Simulation summary

## amorphous InGaZnO4 of low density (4.75 g/cm³), In atom (neighbours O at 2.02, 2.04, 2.16, 2.21 and 2.41 Å; nearest metal Ga at 3.11 Å; 4.9 Å from the defect) at an O vacancy (charge +1; the missing O was bonded to 1 In and 3 Zn; nearest metals In at 2.1 Å, Zn at 2.1 Å, Zn at 2.4 Å, Zn at 3.0 Å and Zn at 3.1 Å)
HSE06 on r²SCAN geometries results
remark: not checked against measurements; a learned potential made the glass; it may ionize in a larger cell; this method's Ga and In couplings were 30 to 70% too small in two measured radicals; the isotropic part lacks core polarization; this form is never the stable one in HSE06
A_iso(¹¹⁵In): 116 MHz
¹¹⁵In hyperfine interaction along the principal axis of weakest coupling: 112 MHz
middle eigenvalue of the In-115 hyperfine matrix (ordered by magnitude): 112 MHz
strongest principal hyperfine coupling to the indium-115 nucleus: 123 MHz